First-principles data

Mo-doped α-Ga2O3 (R-3c) with 3.12% of the Ga sites substituted (1.3×10²¹ cm⁻³) (periodic array of neutral dopants, at the undoped r2SCAN lattice, no spin-orbit coupling) was studied in LAK on r2SCAN geometries (remark: not checked against measurements), where its computed average energy above Ev of the dopant-induced gap band in the majority-spin channel equals 2.71 eV, its computed lower edge of the majority-spin in-gap impurity band relative to the VBM equals 2.66 eV, its computed highest energy of the dopant-induced gap band in the majority spin channel with respect to the VBM equals 2.80 eV, its occupation of the spin-up (majority) impurity band in the bandgap equals 100 %, its Mo character of the majority-spin in-gap impurity band equals 79 % and its projection of the spin-up (majority) in-gap impurity band onto the atoms adjacent to Mo equals 13 %.
Within DFT-r2SCAN, BN in the cubic F-43m structure with 6.25% of the B atoms replaced by Cd (5.3×10²¹ cm⁻³) (periodic array of neutral dopants, at the undoped r2SCAN lattice, no spin-orbit coupling) (remark: not checked against measurements; its carriers are neither clearly free nor bound; the valence band edge is ill-defined) is found to have a computed average energy above Ev of the dopant-induced gap band in the majority-spin channel of 0.28 eV, a computed lower edge of the majority-spin in-gap impurity band relative to the VBM of 0.10 eV, a computed highest energy of the dopant-induced gap band in the majority spin channel with respect to the VBM of 0.62 eV, an occupation of the spin-up (majority) impurity band in the bandgap of 100 %, a Cd character of the majority-spin in-gap impurity band of 20 % and a projection of the spin-up (majority) in-gap impurity band onto the atoms adjacent to Cd of 43 %.